Simulation summary

formula  system  method  remark  energy of the transition state relative to the gas-phase reactant [eV]
Ru(acac)2(CO)2* → Ru(CH3C(O)CHC(CH2)O)(acac)(CO)2* + H* step on ruthenium (10-15) bearing 10.6 adsorbed B atoms per nm²  1.69 nm² cell, acac: acetylacetonate  optB88-vdW//rev-vdW-DF2  the same calculation in rev-vdW-DF2 missed its lab check on clean surfaces' barriers; the search may have missed a lower arrangement of the layer  -2.35
HI* → H* + I* on C6H6-precovered Mo(110) (1.7 C6H6/nm²)  1.75 nm² of surface per periodic cell  rev-vdW-DF2  this method missed its lab check on clean surfaces' barriers; any barrier to entering the layer is left out  -0.89